formula & space group & theory & result \\
\hline
CoRuAg14 & Cmmm & LDA & density of states within about 0.4 eV of the Fermi level 0.671 states/eV per atom; spin polarisation near the Fermi level -36.85 %; largest spin moment on one atom 1.656 μB \\
Au$_2$SnSb & Pmc2$_1$, orthorhombic & LDA & density of states within about 0.4 eV of the Fermi level 0.414 states/eV per atom \\